HfCl4 adsorbed on clean, unfunctionalized surface of amorphous HfO2 (supercell area of 1.19 nm²) was studied in r²SCAN+rVV10 (remark: one patch of a glass that a learned potential made; the adsorbed molecule has a nearly broken bond), where its molecular adsorption energy (negative if bound) equals -3.71 eV.
Within optB88-vdW//r²SCAN+rVV10, NH3 adsorbed on a full inhibitor layer of acetic acid (bound by AcOH + OH* → C2H3O2* + H2O; 0.7 per nm²) on methylated a-SiO2 slab modeling SiOCH, bearing 2.8 Si-CH3 groups and 1.4 OH groups per nm² (supercell area of 1.45 nm²) (remark: r2SCAN+rVV10 missed its lab check on layers' densities and losses; one patch of a glass that a learned potential made; the slab may have a lower form) is found to have a molecular adsorption energy (negative if bound) of -0.39 eV.